| Formula | Space group | Case | Theory | Remark | Result |
|---|---|---|---|---|---|
| 3C-GaP | - | Ge_P, charge 0, spin 1/2, about C1 symmetry, nucleus: P with 4 Ga at 2.35 to 2.37 Å, 3.91 Å from the atom with the most spin | HSE06 | sensitive to the k-mesh | net spin on the atom (in its Voronoi cell) 0.049 electrons; net s spin on the atom (in its PAW sphere) 0.002 electrons; net p spin on the atom (in its PAW sphere) 0.029 electrons; net d spin on the atom (in its PAW sphere) 0.001 electrons |
| the reaction Cu(cyclo[CCHCHCHCH])* → Cu* + cyclo[CCHCHCHCH]* on Al/Cu-terminated θ-CuAl2(101) | - | - | r2SCAN+rVV10//rev-vdW-DF2 | this method puts whole depositions too far uphill | reaction energy (each species adsorbed separately) -0.09 eV |
| SiO2 | P3121, #152 | α-quartz structure, in tension along [2-1-10], other stresses relaxed | RPBE | past the first instability in r2SCAN | true tensile stress (at 27.5% tensile strain) 37.5 GPa; true tensile stress (at 30% tensile strain) 40.1 GPa |
| layer of atomic nitrogen on the (111) surface of platinum | - | 10.6 N atoms/nm² | RPBE on rescaled rev-vdW-DF2 geometries | the same calculation in rev-vdW-DF2 missed its lab check on pure metals; metastable, as a structure with two adatoms bonded lies lower | mean adsorption energy per N atom (N taken from gaseous NH3 minus 3/2 H2, negative if exothermic) 2.23 eV |
| amorphous In-Zn oxide (In:Zn = 2:1) | - | O atom (bonded to 2 In and 1 Zn at 1.92 to 2.06 Å), defect-free, quenched sample 4 | HSE06 on r2SCAN geometries | such values missed their lab check; a learned potential made the glass | quadrupole coupling C_Q of ¹⁷O 4.85 MHz |
| gaseous CuBr2 | - | name: copper dibromide | binary-encounter-Bethe (BEB) theory on G0W0 levels//ωB97X-D3(BJ) | not checked against measurements | electron-impact ionization rate coefficient (Maxwellian electrons, kT = 2 eV) 3.1e-16 m³/s; electron-impact ionization rate coefficient (Maxwellian electrons, kT = 3 eV) 2.7e-15 m³/s; electron-impact ionization rate coefficient (Maxwellian electrons, kT = 5 eV) 1.7e-14 m³/s; electron-impact ionization rate coefficient (Maxwellian electrons, kT = 10 eV) 8.4e-14 m³/s |
| amorphous In-Ga-Zn oxide (In:Ga:Zn = 3:2:1) | - | In atom (bonded to 5 O at 2.06 to 2.21 Å), defect-free, quenched sample 6 | HSE06 on r2SCAN geometries | such values missed their lab check, which had only other elements; a learned potential made the glass | quadrupole coupling C_Q of ¹¹⁵In -238 MHz |
| the reaction WO2Cl2(g) + 8/3 BH3(g) → W(s) + 2/3 BCl3(g) + 2 BH2OH(g) + H2(g) | - | - | CCSD(T) with measured sublimation enthalpies | - | reaction enthalpy at 298 K -3.82 eV |